binary-encounter-Bethe (BEB) theory on G0W0 levels//ωB97X-D3(BJ) predicts that gaseous GaF3(C2H4) (name: (ethylene)trifluorogallium) (remark: not checked against measurements) has an electron-impact ionization rate coefficient (Maxwellian electrons, kT = 2 eV) of 5.2e-17 m³/s, an electron-impact ionization rate coefficient (Maxwellian electrons, kT = 3 eV) of 7.4e-16 m³/s, an electron-impact ionization rate coefficient (Maxwellian electrons, kT = 5 eV) of 7.4e-15 m³/s and an electron-impact ionization rate coefficient (Maxwellian electrons, kT = 10 eV) of 5.3e-14 m³/s.
binary-encounter-Bethe (BEB) theory on G0W0 levels//ωB97X-D3(BJ) gives gaseous C2HCl3 (name: trichloroethylene) (remark: not checked against measurements) an electron-impact ionization rate coefficient (Maxwellian electrons, kT = 2 eV) of 2.9e-16 m³/s, an electron-impact ionization rate coefficient (Maxwellian electrons, kT = 3 eV) of 2.6e-15 m³/s, an electron-impact ionization rate coefficient (Maxwellian electrons, kT = 5 eV) of 1.8e-14 m³/s and an electron-impact ionization rate coefficient (Maxwellian electrons, kT = 10 eV) of 9.7e-14 m³/s.
binary-encounter-Bethe (BEB) theory on Hartree-Fock orbitals with an ωB97M-V threshold predicts that gaseous ScCl2(OtBu) (name: (tert-butoxo)dichloroscandium) (remark: not checked against measurements) has an electron-impact ionization rate coefficient (Maxwellian electrons, kT = 2 eV) of 2.8e-16 m³/s, an electron-impact ionization rate coefficient (Maxwellian electrons, kT = 3 eV) of 3e-15 m³/s, an electron-impact ionization rate coefficient (Maxwellian electrons, kT = 5 eV) of 2.3e-14 m³/s and an electron-impact ionization rate coefficient (Maxwellian electrons, kT = 10 eV) of 1.3e-13 m³/s.
binary-encounter-Bethe (BEB) theory on Hartree-Fock orbitals with an ωB97M-V threshold gives gaseous WH2 (name: tungsten dihydride) (remark: not checked against measurements) an electron-impact ionization rate coefficient (Maxwellian electrons, kT = 2 eV) of 5.6e-16 m³/s and an electron-impact ionization rate coefficient (Maxwellian electrons, kT = 3 eV) of 3.5e-15 m³/s.
binary-encounter-Bethe (BEB) theory on G0W0 levels//ωB97X-D3(BJ) predicts that gaseous Zn(iPr)2 (name: diisopropylzinc) (remark: not checked against measurements) has an electron-impact ionization rate coefficient (Maxwellian electrons, kT = 2 eV) of 6.3e-16 m³/s, an electron-impact ionization rate coefficient (Maxwellian electrons, kT = 3 eV) of 4.6e-15 m³/s, an electron-impact ionization rate coefficient (Maxwellian electrons, kT = 5 eV) of 2.9e-14 m³/s and an electron-impact ionization rate coefficient (Maxwellian electrons, kT = 10 eV) of 1.5e-13 m³/s.
binary-encounter-Bethe (BEB) theory on G0W0 levels//ωB97X-D3(BJ) gives gaseous ZnEt(nBu) (name: butyl(ethyl)zinc) (remark: not checked against measurements) an electron-impact ionization rate coefficient (Maxwellian electrons, kT = 2 eV) of 5.4e-16 m³/s, an electron-impact ionization rate coefficient (Maxwellian electrons, kT = 3 eV) of 4.3e-15 m³/s, an electron-impact ionization rate coefficient (Maxwellian electrons, kT = 5 eV) of 2.8e-14 m³/s and an electron-impact ionization rate coefficient (Maxwellian electrons, kT = 10 eV) of 1.5e-13 m³/s.
binary-encounter-Bethe (BEB) theory on G0W0 levels//ωB97X-D3(BJ) gives gaseous Mo(C6H6)2 (name: bis(benzene)molybdenum) (remark: not checked against measurements) an electron-impact ionization rate coefficient (Maxwellian electrons, kT = 2 eV) of 6e-15 m³/s, an electron-impact ionization rate coefficient (Maxwellian electrons, kT = 3 eV) of 2.4e-14 m³/s, an electron-impact ionization rate coefficient (Maxwellian electrons, kT = 5 eV) of 9.5e-14 m³/s and an electron-impact ionization rate coefficient (Maxwellian electrons, kT = 10 eV) of 3.5e-13 m³/s.
binary-encounter-Bethe (BEB) theory on Hartree-Fock orbitals with an ωB97M-V threshold gives gaseous Ge(Me-amd)2 (name: bis(N,N'-dimethylacetamidinato)germanium) (remark: not checked against measurements) an electron-impact ionization rate coefficient (Maxwellian electrons, kT = 2 eV) of 1.6e-15 m³/s, an electron-impact ionization rate coefficient (Maxwellian electrons, kT = 3 eV) of 9.3e-15 m³/s, an electron-impact ionization rate coefficient (Maxwellian electrons, kT = 5 eV) of 4.9e-14 m³/s and an electron-impact ionization rate coefficient (Maxwellian electrons, kT = 10 eV) of 2.3e-13 m³/s.
binary-encounter-Bethe (BEB) theory on Hartree-Fock orbitals with an ωB97M-V threshold predicts that gaseous Ni(allyl) (name: (allyl)nickel) (remark: not checked against measurements; its ionization threshold is unsure) has an electron-impact ionization rate coefficient (Maxwellian electrons, kT = 2 eV) of 7.9e-16 m³/s, an electron-impact ionization rate coefficient (Maxwellian electrons, kT = 3 eV) of 4e-15 m³/s and an electron-impact ionization rate coefficient (Maxwellian electrons, kT = 5 eV) of 1.9e-14 m³/s.
binary-encounter-Bethe (BEB) theory on G0W0 levels//ωB97X-D3(BJ) gives gaseous ScOCl (name: chlorooxoscandium) (remark: not checked against measurements) an electron-impact ionization rate coefficient (Maxwellian electrons, kT = 2 eV) of 2.9e-16 m³/s, an electron-impact ionization rate coefficient (Maxwellian electrons, kT = 3 eV) of 2.4e-15 m³/s, an electron-impact ionization rate coefficient (Maxwellian electrons, kT = 5 eV) of 1.5e-14 m³/s and an electron-impact ionization rate coefficient (Maxwellian electrons, kT = 10 eV) of 7.2e-14 m³/s.
binary-encounter-Bethe (BEB) theory on Hartree-Fock orbitals with an ωB97M-V threshold gives gaseous AsH(NEt2)2 (name: bis(diethylamino)arsine) (remark: not checked against measurements) an electron-impact ionization rate coefficient (Maxwellian electrons, kT = 2 eV) of 8.9e-16 m³/s, an electron-impact ionization rate coefficient (Maxwellian electrons, kT = 3 eV) of 6.1e-15 m³/s, an electron-impact ionization rate coefficient (Maxwellian electrons, kT = 5 eV) of 3.8e-14 m³/s and an electron-impact ionization rate coefficient (Maxwellian electrons, kT = 10 eV) of 2e-13 m³/s.
binary-encounter-Bethe (BEB) theory on G0W0 levels//ωB97X-D3(BJ) predicts that gaseous AlMe2Br (name: bromodimethylaluminium) (remark: not checked against measurements) has an electron-impact ionization rate coefficient (Maxwellian electrons, kT = 2 eV) of 3.7e-16 m³/s, an electron-impact ionization rate coefficient (Maxwellian electrons, kT = 3 eV) of 3.2e-15 m³/s, an electron-impact ionization rate coefficient (Maxwellian electrons, kT = 5 eV) of 2.1e-14 m³/s and an electron-impact ionization rate coefficient (Maxwellian electrons, kT = 10 eV) of 1.1e-13 m³/s.
binary-encounter-Bethe (BEB) theory on G0W0 levels//ωB97X-D3(BJ) gives gaseous SbH2Cl (name: chlorodihydridoantimony) (remark: not checked against measurements) an electron-impact ionization rate coefficient (Maxwellian electrons, kT = 2 eV) of 2.9e-16 m³/s, an electron-impact ionization rate coefficient (Maxwellian electrons, kT = 3 eV) of 2.4e-15 m³/s, an electron-impact ionization rate coefficient (Maxwellian electrons, kT = 5 eV) of 1.5e-14 m³/s and an electron-impact ionization rate coefficient (Maxwellian electrons, kT = 10 eV) of 7.4e-14 m³/s.
binary-encounter-Bethe (BEB) theory on G0W0 levels//ωB97X-D3(BJ) predicts that gaseous Sn(NH2) (name: amidotin) (remark: not checked against measurements) has an electron-impact ionization rate coefficient (Maxwellian electrons, kT = 2 eV) of 1.3e-15 m³/s, an electron-impact ionization rate coefficient (Maxwellian electrons, kT = 3 eV) of 5.9e-15 m³/s, an electron-impact ionization rate coefficient (Maxwellian electrons, kT = 5 eV) of 2.4e-14 m³/s and an electron-impact ionization rate coefficient (Maxwellian electrons, kT = 10 eV) of 8.2e-14 m³/s.
binary-encounter-Bethe (BEB) theory on G0W0 levels//ωB97X-D3(BJ) gives gaseous SiMe2Et (name: ethyldimethylsilicon) (remark: not checked against measurements) an electron-impact ionization rate coefficient (Maxwellian electrons, kT = 2 eV) of 6.8e-16 m³/s, an electron-impact ionization rate coefficient (Maxwellian electrons, kT = 3 eV) of 4.4e-15 m³/s, an electron-impact ionization rate coefficient (Maxwellian electrons, kT = 5 eV) of 2.5e-14 m³/s and an electron-impact ionization rate coefficient (Maxwellian electrons, kT = 10 eV) of 1.2e-13 m³/s.
binary-encounter-Bethe (BEB) theory on G0W0 levels//ωB97X-D3(BJ) predicts that gaseous MoO2(OiPr) (name: isopropoxodioxomolybdenum) (remark: not checked against measurements) has an electron-impact ionization rate coefficient (Maxwellian electrons, kT = 2 eV) of 3e-16 m³/s, an electron-impact ionization rate coefficient (Maxwellian electrons, kT = 3 eV) of 2.7e-15 m³/s, an electron-impact ionization rate coefficient (Maxwellian electrons, kT = 5 eV) of 2e-14 m³/s and an electron-impact ionization rate coefficient (Maxwellian electrons, kT = 10 eV) of 1.1e-13 m³/s.
binary-encounter-Bethe (BEB) theory on Hartree-Fock orbitals with an ωB97M-V threshold gives gaseous MnBr(CO)5 (name: bromopentacarbonylmanganese) (remark: not checked against measurements; its ionization threshold is unsure) an electron-impact ionization rate coefficient (Maxwellian electrons, kT = 2 eV) of 5.7e-16 m³/s.
binary-encounter-Bethe (BEB) theory on G0W0 levels//ωB97X-D3(BJ) predicts that gaseous SiH(NHtBu)2 (name: bis(tert-butylamido)hydridosilicon) (remark: not checked against measurements) has an electron-impact ionization rate coefficient (Maxwellian electrons, kT = 2 eV) of 1.2e-15 m³/s, an electron-impact ionization rate coefficient (Maxwellian electrons, kT = 3 eV) of 7.8e-15 m³/s, an electron-impact ionization rate coefficient (Maxwellian electrons, kT = 5 eV) of 4.6e-14 m³/s and an electron-impact ionization rate coefficient (Maxwellian electrons, kT = 10 eV) of 2.3e-13 m³/s.
binary-encounter-Bethe (BEB) theory on G0W0 levels//ωB97X-D3(BJ) gives gaseous SbH2(OiPr) (name: dihydrido(isopropoxo)antimony) (remark: not checked against measurements) an electron-impact ionization rate coefficient (Maxwellian electrons, kT = 2 eV) of 4.1e-16 m³/s, an electron-impact ionization rate coefficient (Maxwellian electrons, kT = 3 eV) of 3.4e-15 m³/s, an electron-impact ionization rate coefficient (Maxwellian electrons, kT = 5 eV) of 2.2e-14 m³/s and an electron-impact ionization rate coefficient (Maxwellian electrons, kT = 10 eV) of 1.1e-13 m³/s.
binary-encounter-Bethe (BEB) theory on G0W0 levels//ωB97X-D3(BJ) gives gaseous Ru(chd)(CO)3 (name: tricarbonyl(1,3-cyclohexadiene)ruthenium) (remark: not checked against measurements) an electron-impact ionization rate coefficient (Maxwellian electrons, kT = 2 eV) of 1.1e-15 m³/s, an electron-impact ionization rate coefficient (Maxwellian electrons, kT = 3 eV) of 7.2e-15 m³/s, an electron-impact ionization rate coefficient (Maxwellian electrons, kT = 5 eV) of 4.2e-14 m³/s and an electron-impact ionization rate coefficient (Maxwellian electrons, kT = 10 eV) of 2.1e-13 m³/s.
binary-encounter-Bethe (BEB) theory on G0W0 levels//ωB97X-D3(BJ) gives gaseous YH(NMe2)2 (name: bis(dimethylamido)hydridoyttrium) (remark: not checked against measurements) an electron-impact ionization rate coefficient (Maxwellian electrons, kT = 2 eV) of 1.3e-15 m³/s, an electron-impact ionization rate coefficient (Maxwellian electrons, kT = 3 eV) of 7.9e-15 m³/s, an electron-impact ionization rate coefficient (Maxwellian electrons, kT = 5 eV) of 4.1e-14 m³/s and an electron-impact ionization rate coefficient (Maxwellian electrons, kT = 10 eV) of 1.8e-13 m³/s.
binary-encounter-Bethe (BEB) theory on G0W0 levels//ωB97X-D3(BJ) predicts that gaseous Mg(SiH3)2 (name: bis(silyl)magnesium) (remark: not checked against measurements) has an electron-impact ionization rate coefficient (Maxwellian electrons, kT = 2 eV) of 7.8e-16 m³/s, an electron-impact ionization rate coefficient (Maxwellian electrons, kT = 3 eV) of 5.3e-15 m³/s, an electron-impact ionization rate coefficient (Maxwellian electrons, kT = 5 eV) of 2.9e-14 m³/s and an electron-impact ionization rate coefficient (Maxwellian electrons, kT = 10 eV) of 1.3e-13 m³/s.
binary-encounter-Bethe (BEB) theory on G0W0 levels//ωB97X-D3(BJ) predicts that gaseous IrCp(C2Me2) (name: (2-butyne)(cyclopentadienyl)iridium) (remark: not checked against measurements) has an electron-impact ionization rate coefficient (Maxwellian electrons, kT = 2 eV) of 2e-15 m³/s, an electron-impact ionization rate coefficient (Maxwellian electrons, kT = 3 eV) of 1.2e-14 m³/s, an electron-impact ionization rate coefficient (Maxwellian electrons, kT = 5 eV) of 5.8e-14 m³/s and an electron-impact ionization rate coefficient (Maxwellian electrons, kT = 10 eV) of 2.5e-13 m³/s.
binary-encounter-Bethe (BEB) theory on G0W0 levels//ωB97X-D3(BJ) predicts that gaseous Si(allyl)F3 (name: (allyl)trifluorosilane) (remark: not checked against measurements) has an electron-impact ionization rate coefficient (Maxwellian electrons, kT = 2 eV) of 1.4e-16 m³/s, an electron-impact ionization rate coefficient (Maxwellian electrons, kT = 3 eV) of 1.4e-15 m³/s, an electron-impact ionization rate coefficient (Maxwellian electrons, kT = 5 eV) of 1.1e-14 m³/s and an electron-impact ionization rate coefficient (Maxwellian electrons, kT = 10 eV) of 7e-14 m³/s.